* C2 Ga1 V1 (space group P6_3mc): GGA-PBE second-order elastic constant C13 91.92 GPa, second-order elastic constant C33 283.2 GPa, second-order elastic constant C44 39.11 GPa, Poisson's ratio from the Hill-averaged bulk and shear moduli 0.340, longitudinal wave velocity of the polycrystalline aggregate 7.029 km/s, S-wave velocity of the polycrystalline material 3.464 km/s
* Ge10 Si1 Sn1 (space group Pm): LDA V/N 22.9 Å³ per atom
* SiGe (space group Pmm2): LDA (remark: doubtful: the gap is so narrow that the bands may be inverted) CBM effective mass 0.32 m_0
* Cu4 Ga1 O8 Ta1 (space group I-4m2): GGA-PBEsol crystallographic density D_x 6.528 g/cc, mean nearest-neighbour (NN) spacing 1.879 Å, lattice constant a 5.632 Å, average distance from the Ta site to its 4 nearest neighbors 1.862 Å
* C4 Ge3 Ti1 (space group P3m1): PET-OMat-S (machine-learned potential) B_0 160 GPa
* HfZrSe4, sheet, -1.2% uniaxial strain in its plane, at right angles to a shortest lattice vector: GGA-PBEsol (remark: doubtful: the gap is so narrow that the bands may be inverted) directionally averaged hole effective mass (harmonic mean) 0.154 m_0
* GeSnPCl (space group R3m): GGA-PBEsol B_0 48 GPa
* Au2 Cl3 Cs1 (space group Cmcm): r²SCAN formation enthalpy -0.83 eV/atom
* Co2 Zr1 (space group Fd-3m): GGA-PBEsol minimum optical phonon frequency ω_min at the Γ point (imaginary modes negative) 105.7 cm-1
* Mo1 Se2 Te2 Ti1 (space group P3m1): rev-vdW-DF2 calculated energy band gap 0.00 eV
* CaZn3O4 (space group Pmm2): PW91 (remark: doubtful: it includes the strain energy of another functional's geometry) relative energy E_rel (reference: I-42m ordering) 12.84 meV atom⁻¹
* O5 Ta2 (space group Cmmm), -2% (100) biaxial strain: GGA-PBE (remark: without LO-TO splitting) highest phonon wavenumber at q = 0 (without LO–TO splitting) 869 cm-1
* C2 Hf1 Ti1 (space group Pmmn): GGA-PBE formation enthalpy -0.95 eV/atom
* Al1 B2 Ga3 N6 (space group Cm): LDA V/N 12.5 Å³ per atom
* Ge1 Mo1 Pd1 (space group P4/nmm): GGA-PBEsol density of states N(E) averaged over approximately E_F ± 0.2 eV 0.606 states/eV per atom
* MoNb2CN2 (space group P-6m2): GGA-PBE density of states N(E) averaged over approximately E_F ± 0.2 eV 0.317 states/eV per atom